Calculated properties

r²SCAN run on tetragonal Tc₅BeSi₂(411) surface (I4/mcm) finished: surface energy = 2.69 J/m²
r²SCAN run on SrCaMgAl3Si3P (Pm) finished: net magnetic moment = 0.00 μB per atom
r²SCAN run on monoclinic Pb₄Sn₂NbAsO₁₃(011) surface (C2) finished: surface energy = 0.86 J/m²
HSE run on monoclinic TaOBr₃ (P2₁/m) finished: theoretical band gap = 3.54 eV
vdW-DF-cx run on orthorhombic GeSb₂O₅ (Cmc2₁) finished: formation energy = -1.47 eV per atom
HSE run on trigonal YAlTeO₆ (P3̄1c) finished: theoretical band gap = 5.71 eV
HSE run on monoclinic HfSnO₄ (P2/c), temperature: 300, grain: 20 finished: lattice thermal conductivity in its best direction at 300 K by the Boltzmann equation in HSE06 = 18.76 W/(m K), mean lattice thermal conductivity with one isotope of each element at 300 K by the Boltzmann equation in HSE06 = 16.58 W/(m K), share of the heat-carrying phonons' scattering that is by four-phonon collisions at 300 K by the Boltzmann equation in HSE06 = 2.6 %, free path beyond which half of the heat is carried at 300 K by the Boltzmann equation in HSE06 = 82.1 nm, lattice thermal conductivity along a at 300 K by the Boltzmann equation in HSE06 = 17.24 W/(m K), lattice thermal conductivity along b at 300 K by the Boltzmann equation in HSE06 = 13.37 W/(m K)
Boltzmann equation in PET-MAD, on a structure that the potential relaxed and DFT didn't run on triclinic Tl₂Ba₂Mg₁₁Sb₂F₃₄ (P1̄), temperature: 300 finished: mean lattice thermal conductivity at 300 K by the Boltzmann equation in a learned potential = 1.22 W/(m K), lattice thermal conductivity in its best direction at 300 K by the Boltzmann equation in a learned potential = 1.38 W/(m K), lattice thermal conductivity in its worst direction at 300 K by the Boltzmann equation in a learned potential = 1.07 W/(m K), ratio of the best direction's lattice thermal conductivity to the worst's at 300 K by the Boltzmann equation in a learned potential = 1.29, mean lattice thermal conductivity with one isotope of each element at 300 K by the Boltzmann equation in a learned potential = 1.22 W/(m K), mean width of the phonons, as a share of their frequency, at 300 K by the Boltzmann equation in a learned potential = 3.74 %
r2SCAN+rVV10 run on monoclinic BaSn₅S₆ (P2₁) finished: formation energy = -0.82 eV per atom
r²SCAN run on NiAs-type AlAs (P63/mmc) finished: shear modulus = 42 GPa, Young's modulus = 110 GPa [experiment: AlAs (F-43m): shear modulus = 44 GPa, Young's modulus = 116 GPa]
HSE run on rhombohedral CrRh₃O₆ (R3) finished: theoretical least direct gap = 2.94 eV
r²SCAN run on rhombohedral B₂O₃NH₃ (R3) finished: net magnetic moment = 0.00 μB per atom
r2SCAN, from the Fermi surface run on hexagonal NdRhSn (P6̄2m) finished: mean plasma frequency = 2.90 eV
r²SCAN run on AgGaSi2As2P2 (C2), (010) surface (remark: may be polar) finished: surface energy = 0.82 J/m²
r²SCAN run on orthorhombic TiTaIrPtGe₂ (Pmc2₁) finished: free path beyond which half of the heat is carried at 300 K by the Boltzmann equation in r2SCAN = 65.3 nm, share of the heat-carrying phonons' scattering that is by four-phonon collisions at 300 K by the Boltzmann equation in r2SCAN = 3.6 %
Boltzmann equation in PET-MAD, on a structure that the potential relaxed and DFT didn't run on trigonal Cu₃Sc₃Te₂Se₄ (P31m), temperature: 300 finished: share of the lattice thermal conductivity that is tunnelling between modes at 300 K by the Boltzmann equation in a learned potential = 10.00 %, share of the heat-carrying phonons' scattering that is by four-phonon collisions at 300 K by the Boltzmann equation in a learned potential = 11.0 %, free path beyond which half of the heat is carried at 300 K by the Boltzmann equation in a learned potential = 49.9 nm, lattice thermal conductivity along a at 300 K by the Boltzmann equation in a learned potential = 2.61 W/(m K), lattice thermal conductivity along b at 300 K by the Boltzmann equation in a learned potential = 2.61 W/(m K), lattice thermal conductivity along c at 300 K by the Boltzmann equation in a learned potential = 1.89 W/(m K)
r²SCAN run on hexagonal CrB₂ (P6₃/mmc) finished: density = 5.26 g/cm³, energy above competing phases = 11 meV/atom, cohesive energy = 5.63 eV/atom, states at Fermi level = 0.31 per eV per atom [experiment: CrB2 (P6/mmm): density = 5.2 g/cm³ (ceramic, bulk density)]
linear response in r2SCAN run on rhombohedral V₅Ga₂C₃ (R3̄m) finished: electron-phonon coupling λ = 0.27
r²SCAN run on trigonal Cs₃InV₂O₈ (P3̄m1) finished: net magnetic moment = 0.00 μB per atom
r2SCAN's bands fitted to HSE06's (with spin-orbit coupling) run on hexagonal BeNiO₃ (P6₃/mmc), temperature: 600, bands: hse06, doping: 21 finished: band gap of the bands used, in HSE06 with spin-orbit coupling, negative for an overlap = 1.43 eV
r²SCAN run on MgSe2 (Pnnm) finished: formation energy = -0.95 eV per atom
r2SCAN+rVV10 run on rhombohedral Tl₂CaTe₂(0001) surface (R3̄m) finished: surface energy = 0.21 J/m²
r²SCAN run on orthorhombic BaCa₂Bi₃ (Pmmm) finished: field gradient Vzz at Bi = 98.43 10²¹ V/m², asymmetry η of the gradient at Bi = 0.22, frequency of ²⁰⁹Bi's highest NQR line = 166.7 MHz
r²SCAN run on RhGa6 (Ccce), (001) surface finished: work function = 4.54 eV